When PtAu2 (space group C2/m) is calculated with r²SCAN (remark: without LO-TO splitting), the top zone-centre optical mode is 159 cm-1.